the second transition state in the aqueous oxidation of the Si-H bond of Si(SiH3)3-H (a cluster model of silicon) by HO2⁻, 3 further explicit waters, etchant at 1 mol/L, multistep oxidation; at this point: H-O forms, Si-H breaks, O-O breaks and H transfer
functional: ωB97M-V/SMD//B3LYP-D4
remark: probably too high, as this functional overestimates saddles with a long O-O bond
Wiberg bond order (WBO) of the silicon–hydrogen bond to the leaving group: 0.53
partial charge on the central Si from IAO population analysis: 0.38 e
IAO atomic charge on the departing H atom: -0.13 e

the intermediate in the aqueous oxidation of the Si-H bond of Si(SiH3)(NH2)(OH)-H (a cluster model of silicon with nitrogen) by HO2⁻, 3 further explicit waters, etchant at 1 mol/L, multistep oxidation; at this point: adduct
functional: ωB97M-V/SMD//B3LYP-D4
Wiberg bond order (WBO) of the silicon–hydrogen bond to the leaving group: 0.83
partial charge on the central Si from IAO population analysis: 1.17 e
IAO atomic charge on the departing H atom: -0.22 e

second transition state in the aqueous oxidation of the Si-H bond of Si(SiH3)(SnH3)(OH)-H (a cluster model of SiGeSn) by HO2⁻, 3 further explicit waters, etchant at 1 mol/L, multistep oxidation; at this point: H-O forms, Si-H breaks, O-O breaks and 2 H transfers
functional: ωB97M-V/SMD//B3LYP-D4
remark: probably too high, as this functional overestimates saddles with a long O-O bond
Wiberg bond order (WBO) of the silicon–hydrogen bond to the leaving group: 0.57
partial charge on the central Si from IAO population analysis: 0.91 e
IAO atomic charge on the departing H atom: -0.12 e

first transition state in the aqueous cleavage of the Si-H bond of Si(SiH3)F2-H (a cluster model of silicon) by water, 3 further explicit waters, in pure water, associative path; at this point: Si-O forms and 2 H transfers
functional: ωB97M-V/SMD//B3LYP-D4
Wiberg bond order (WBO) of the silicon–hydrogen bond to the leaving group: 0.85
partial charge on the central Si from IAO population analysis: 1.33 e
IAO atomic charge on the departing H atom: -0.23 e
forming-bond Si–O Wiberg index: 0.50

second intermediate in the aqueous oxidation of the Si-H bond of Si(NH2)3-H (a cluster model of hydrogen-rich nitride or polysilazane) by H2O2, 3 further explicit waters, etchant at 1 mol/L, multistep oxidation; at this point: adduct
functional: ωB97M-V/SMD//B3LYP-D4
Wiberg bond order (WBO) of the silicon–hydrogen bond to the leaving group: 0.82
partial charge on the central Si from IAO population analysis: 1.51 e
IAO atomic charge on the departing H atom: -0.23 e
Wiberg bond index of the newly formed Si–O bond: 0.72

second transition state in the aqueous cleavage of the Si-H bond of Si(OSiH3)3-H (a cluster model of silicon's native oxide) by F⁻ with NH4⁺, 3 further explicit waters, etchant at 1 mol/L, its parts already together, associative path; at this point: Si-H breaks and 2 H transfers
functional: ωB97M-V/SMD//B3LYP-D4
Wiberg bond order (WBO) of the silicon–hydrogen bond to the leaving group: 0.11
partial charge on the central Si from IAO population analysis: 1.94 e
IAO atomic charge on the departing H atom: -0.36 e

second transition state in the aqueous oxidation of the Si-H bond of Si(OSiH3)(SiH3)(OH)-H (a cluster model of silicon with oxygen) by H2O2, 3 further explicit waters, etchant at 1 mol/L, multistep oxidation; at this point: H-O forms, Si-H breaks, O-O breaks and H transfer
functional: ωB97M-V/SMD//B3LYP-D4
Wiberg bond order (WBO) of the silicon–hydrogen bond to the leaving group: 0.54
partial charge on the central Si from IAO population analysis: 1.31 e
IAO atomic charge on the departing H atom: -0.19 e

the intermediate in the aqueous oxidation of the Si-H bond of SiH(SiH3)2-H (a cluster model of silicon) by H2O2 with NH3, 3 further explicit waters, etchant at 1 mol/L, its parts already together, multistep oxidation; at this point: adduct
functional: ωB97M-V/SMD//B3LYP-D4
Wiberg bond order (WBO) of the silicon–hydrogen bond to the leaving group: 0.91
partial charge on the central Si from IAO population analysis: 0.37 e
IAO atomic charge on the departing H atom: -0.16 e
Wiberg bond index of the newly formed Si–O bond: 0.30